First-principles data

AsP in R3m, No. 160 | LDA (VWN) (remark: doubtful: it includes the strain energy of another functional's geometry) | ΔE_mix vs. R-3m As and R-3m P: 50.32 meV/atom